Calculated properties

## GeSe [R-3m, rhombohedral], sheet, 4-layer stack
WC results
remark: doubtful
electron effective mass: 0.13 m_0